Simulation summary

Crystal, Space group, Theory, Result, measured
Li2AcPuF8, No. 82, r2SCAN shifted to the HSE06 gap, ordinary refractive index at 589 nm 1.51; refractive index n in the crystallographic c direction at λ = 589 nm 1.53, -
Ca2BeP2, No. 36, r2SCAN shifted to the HSE06 gap, real part of the refractive index for E ∥ a at 589 nm 3.47; refractive index along the b axis at 589 nm 3.24; refractive index n in the crystallographic c direction at λ = 589 nm 3.42, -
SrZnOSe, No. 62, r2SCAN shifted to the HSE06 gap, real part of the refractive index for E ∥ a at 589 nm 2.14; refractive index along the b axis at 589 nm 2.32; refractive index n in the crystallographic c direction at λ = 589 nm 2.16, -
C4H8BF4N5, No. 2, r2SCAN+rVV10 shifted to the HSE06 gap, "refractive index at 589 nm in a direction 48° from the b axis 1.42; refractive index at 15° from [001] at a wavelength of 589 nm 1.64; n (λ = 589 nm, E at 32° to a) 1.79", -
Y2Zr8O19, No. 115, r2SCAN shifted to the HSE06 gap, ordinary refractive index at 589 nm 2.21; refractive index n in the crystallographic c direction at λ = 589 nm 2.16, "Zr0.8Y0.2O1.9 (alloy, Fm-3m): refractive index = 1.93 (film, visible range, approximate, packing density about 0.90, transmittance and reflectance fit)"
C14H15N3S, No. 2, r2SCAN+rVV10 shifted to the HSE06 gap, "refractive index at 26° from [001] at a wavelength of 589 nm 1.72; refractive index at 589 nm in a direction 3° from the b axis 2.00; n (λ = 589 nm, E at 42° to a) 2.09", -
SrIn2O4, Pnma, r2SCAN shifted to the HSE06 gap, real part of the refractive index for E ∥ a at 589 nm 2.01; refractive index along the b axis at 589 nm 2.04; refractive index n in the crystallographic c direction at λ = 589 nm 2.01, -
Ra2SrSc2O6, I4/mmm, r2SCAN shifted to the HSE06 gap, ordinary refractive index at 589 nm 1.99; refractive index n in the crystallographic c direction at λ = 589 nm 2.01, -